Simulation summary

| Compound | Symmetry | System | Method | Remark | ΔE_f [eV/atom] |
|---|---|---|---|---|---|
| Mg4Ag6InHg | P2/m | - | r2SCAN+SOC | doubtful: it includes the strain energy of another functional's geometry | -0.2 |
| TiSiO4 | Pmmm | - | MACE-MPA-0 (machine-learned potential) | - | -2.9 |
| Cs2NaLaBr5Cl | I4mm | - | PBEsol | - | -2.0 |
| Ni2Al | Pnma | - | HSE06 | doubtful: it includes the strain energy of another functional's geometry | -0.5 |
| Pb4SnSe5 | Immm | - | GAM | doubtful: it includes the strain energy of another functional's geometry | -0.4 |
| YNp3Sb4 | Pm-3m | - | r2SCAN | - | -1.1 |
| RuIr3Pt2Ni2Si8 | Cm | - | r2SCAN | - | -0.5 |
| Zr6C3N | C2 | - | PET-OMat-S (machine-learned potential) | - | -1.0 |
| TaNbO5 | Pmc2_1 | - | PBEsol | - | -2.7 |
| YNi4Sb2 | P42/mnm | - | OFR2 | doubtful: it includes the strain energy of another functional's geometry | -0.4 |
| CuAlSSe | Ama2 | - | HSE06 | - | -0.8 |
| Sb2SSeTe | C2/m | two-dimensional (2D) nanosheet, 1L | LDA | - | -0.2 |